Calculations on the transition state of the gas-phase abstraction Cu(P(CH3)3)(acac) + OH → Cu(P(CH2)(CH3)2)(acac) + H2O (doublet path; acac: acetylacetonate) with ωB97X-D3(BJ) yield a bond-breaking C···H distance of 2.02 Å, a MBO of the breaking C–H bond of 0.20, a bond-forming O···H distance of 1.00 Å and a Mayer bond order of the incipient O···H bond of 0.86.
With ωB97X-D3(BJ), we obtain for the vapor-phase oxidative addition (OA) step Ir(CH2CHCH2)(CO)3 + CH4 → IrH(CH2CHCH2)(CH3)(CO)3 a C–H distance in the product (broken bond) of 2.57 Å, a C–H Mayer bond order in the product (broken bond) of 0.04, a r_Ir–C (new bond, product geometry) of 2.14 Å, a Mayer bond order of the product's new iridium–carbon bond of 0.81, a r_Ir–H (new bond, product geometry) of 1.61 Å and a Mayer bond order of the product's new iridium–hydrogen bond of 0.81.